compound & case & theory & remark & result \\
\hline
pristine TiN(100) & reaction MoCl5 → MoCl4* + Cl* at a full inhibitor layer of octylphosphonic acid (bound by OctPO3H2 → PC8H18O3* + ½ H2; 5.0 per nm²), less one molecule per cell,, cell footprint 1.78 nm², gas pressure set to 10 Pa & transition-state theory on optB88-vdW//r2SCAN+rVV10 & not checked against measurements; an unconfirmed saddle; each molecule is taken to wait as the bound ion; the adsorbed precursor is ionized, so this holds only at about one per cell; with estimated vibrations & Arrhenius activation energy of the reaction from the adsorbed state (400 °C) 0.57 eV; log10 of the rate constant of the reaction from the adsorbed state in s⁻¹ (400 °C) 6.5; log10 of the forward rate per site in s⁻¹, ignoring the reverse reaction (400 °C) 4.0 \\
bare tungsten(110) & MoCl5 adsorbed on a full inhibitor layer of phenylphosphonic acid (bound by PhPO3H2 → PC6H6O3* + ½ H2; 2.0 per nm²), less one molecule per cell,, lateral cell area: 1.48 nm² & r2SCAN+rVV10 & - & shortest distance from the molecule's Cl to the surface's W 2.42 Å; shortest distance from the molecule's Mo to the surface's W 2.65 Å; height of the precursor's Mo above the undisturbed layer's top heavy atom -2.0 Å; net Bader charge of the adsorbed molecule -1.76 e \\
amorphous HfO₂ with 6.7 OH/nm² & reaction O-H* + Hf(MeCp)2Me(OMe) → O-Hf(MeCp)2(OMe)* + CH4 (Hf(MeCp)2Me(OMe) = methoxo(methyl)bis(methylcyclopentadienyl)hafnium) at a full inhibitor layer of ethanol (bound by EtOH + OH* → C2H5O* + H2O; 5.9 per nm²), lateral cell area: 1.19 nm² & r2SCAN+rVV10 & not checked against measurements; a surface atom is drawn up, over an unknown barrier; one patch of a glass that a learned potential made & reaction energy (from the separated reactants to the adsorbed products) -0.07 eV; reaction energy (from the separated reactants to the separated products) 0.13 eV \\
(0001) face of ruthenium with atomic oxygen adsorbed in one of every four hcp hollows (2×2 periodicity) & tetrakis(dimethylamido)hafnium adsorbed on a full inhibitor layer of (dimethylamino)trimethylsilane (bound by SiMe3(NMe2) → SiC3H9* + C2H6N*; 1.1 per nm²), cell footprint 1.76 nm², gas pressure set to 10 Pa & transition-state theory on optB88-vdW//r2SCAN+rVV10 & not checked against measurements; with estimated vibrations & log10 of the equilibrium fractional coverage by the intact molecule, ignoring reactions (250 °C) -4.8 \\
amorphous SiO₂ with 4.1 OH/nm² & reaction C8H18O3P* + H2O → OctPO3H2 + OH* at a full inhibitor layer of octylphosphonic acid (bound by OctPO3H2 + OH* → PC8H18O3* + H2O; 4.1 per nm²), cell footprint 1.45 nm², gas pressure set to 10 Pa & transition-state theory on r2SCAN+rVV10 & this method missed its lab check on layers' densities and losses; a higher saddle may lie on the way; no saddle was found; one patch of a glass that a learned potential made; the reference surface relaxed to a lower form; the slab has a lower form & log10 of the reaction probability per collision (250 °C) -5.6 \\